Calculated properties

At the HSE06 level, ordered GeS1.5Te0.5 (P3m1, #156) shows a density of states within about 0.2 eV of the Fermi energy of 0.284 states/eV per atom.
According to r2SCAN, Nb3Au2 (I4/mmm, #139) ((001) in-plane biaxial strain of +2.4%, no out-of-plane cell relaxation) has a density of states within about 0.2 eV of the Fermi energy of 0.662 states/eV per atom, an E_strain of 24.89 meV atom⁻¹ and an average of the two in-plane principal stresses (tension taken as positive) of 8.801 GPa.
At the r2SCAN level, HfZr2Se3Te3 (Cm) shows a density of states within about 0.2 eV of the Fermi energy of 0.146 states/eV per atom.
At the MS0 level, Cu2CdPbS4 (I-42m, #121) shows a density of states within about 0.2 eV of the Fermi energy of 0.194 states/eV per atom.
At the MS-PBEl level, V8Pd (I4/mmm, #139) shows a density of states within about 0.2 eV of the Fermi energy of 1.034 states/eV per atom.
At the AM05 level, CaAu2P4 (I4/mmm, #139) shows a density of states within about 0.2 eV of the Fermi energy of 0.354 states/eV per atom.
At the HSE06 level, Mo3Ru2Ni (P-6m2, #187) shows a density of states within about 0.2 eV of the Fermi energy of 0.577 states/eV per atom.
At the r2SCAN+rVV10+SOC level, BaRhIrSi2 (I-4m2, #119) shows a density of states within about 0.2 eV of the Fermi energy of 0.222 states/eV per atom.
At the r2SCAN level, YPtGe (P63mc, #186) (remark: doubtful) shows a density of states within about 0.2 eV of the Fermi energy of 0.569 states/eV per atom.
At the SCAN level, Sc3SnTe2 (Immm, #71) shows a density of states within about 0.2 eV of the Fermi energy of 0.409 states/eV per atom.
At the PBEsol level, Ta2CrIr (P4/mmm, #123) ((001)-plane biaxial strain: -2.4%) shows a density of states within about 0.2 eV of the Fermi energy of 0.633 states/eV per atom, a Fermi velocity averaged over the Fermi surface of 3.669 10⁵ m/s, an E_strain of 10.44 meV atom⁻¹ and an average of the two in-plane principal stresses (tension taken as positive) of -5.050 GPa.
According to HSEsol, ScHfTi2N4 (P2/m) has a density of states within about 0.2 eV of the Fermi energy of 0.301 states/eV per atom.
At the PBEsol level, AgAl2O3I (Cm) shows a density of states within about 0.2 eV of the Fermi energy of 0.075 states/eV per atom.
According to WC, YGaH6 (R-3m) has a density of states within about 0.2 eV of the Fermi energy of 0.096 states/eV per atom.
According to LDA, ScHfGa6 (P4/mmm) (remark: doubtful) has a density of states within about 0.2 eV of the Fermi energy of 0.237 states/eV per atom.
According to AM05, AlB2-type ZrB2 (P6/mmm, #191) (-2.4% [1-100] uniaxial strain, lateral dimensions fixed) has a density of states within about 0.2 eV of the Fermi energy of 0.096 states/eV per atom.
At the AM05 level, ZrTiV4 (F-43m) shows a density of states within about 0.2 eV of the Fermi energy of 2.026 states/eV per atom.
According to optB88-vdW, MgYNi2P2 (P-3m1, #164) has a density of states within about 0.2 eV of the Fermi energy of 0.412 states/eV per atom.
At the LDA level, LaRu2B2 (Fddd, #70) shows a density of states within about 0.2 eV of the Fermi energy of 0.427 states/eV per atom.
At the PBEsol level, TiNbZn4 (F-43m) shows a density of states within about 0.2 eV of the Fermi energy of 1.099 states/eV per atom.
At the r2SCAN level, IrAl4 (R-3m, #166) shows a density of states within about 0.2 eV of the Fermi energy of 0.391 states/eV per atom.
At the r2SCAN+SOC level, CdY2Ag (P4/mmm, #123) (constrained to the MgY2Ag lattice) shows a density of states within about 0.2 eV of the Fermi energy of 0.738 states/eV per atom and a Fermi velocity averaged over the Fermi surface of 3.866 10⁵ m/s.
According to PBEsol, ZrTiNb2N4 (Pmmm, #47) has a density of states within about 0.2 eV of the Fermi energy of 0.457 states/eV per atom, a Hill-averaged shear modulus G_H of 162.7 GPa, an isotropic Young's modulus in the Voigt–Reuss–Hill (VRH) scheme of 414.4 GPa, a Poisson's ratio (Voigt–Reuss–Hill average) of 0.274, a longitudinal wave speed c_L in a polycrystal of 8.339 km/s and a polycrystalline shear wave velocity of 4.655 km/s.
At the HISS level, ZrNbAs (I4/mmm, #139) ((001) in-plane biaxial strain of +1.6%, no out-of-plane cell relaxation) shows a density of states within about 0.2 eV of the Fermi energy of 0.454 states/eV per atom, an E_strain of 11.60 meV atom⁻¹ and an average of the two in-plane principal stresses (tension taken as positive) of 6.047 GPa.